DFT results

- Pt3 Ta1 in Pmmn, r2SCAN structure, axes a < c < b: r2SCAN + SOC Sharvin conductance per unit area through the (001) plane 0.240 ×10¹⁵ S/m², Sharvin conductance per unit area through the (100) plane 0.447 ×10¹⁵ S/m², Sharvin conductance per unit area through the (010) plane 0.479 ×10¹⁵ S/m², Sharvin conductance per unit area through the (110) plane 0.451 ×10¹⁵ S/m², Sharvin conductance per unit area through the (101) plane 0.399 ×10¹⁵ S/m², Sharvin conductance per unit area through the (011) plane 0.378 ×10¹⁵ S/m²
- polar o-phase HfO₂ with Zr replacing 25% of the cations plane by plane, in adjacent cation planes normal to its b axis, stress-free, Hf24Zr8O64 cell, single domain, axis 1 the long one and 3 along the polarization as counted from fluorite: LDA (remark: not checked against measurements) piezoelectric constant e33 -1.55 C m⁻², piezoelectric constant e31 -1.25 C m⁻², piezoelectric constant e32 -1.44 C m⁻², piezoelectric constant e15 -0.17 C m⁻², piezoelectric constant e24 0.72 C m⁻²